Computed values

Q: What does ωB97X-D3(BJ) give for the oxidative addition RuCl4(g) + NH3(g) → RuH(NH2)Cl4(g) (remark: a ground state's spin is unsure)?
A: The Hirshfeld charge on the Ru in the first reactant is 0.51 e.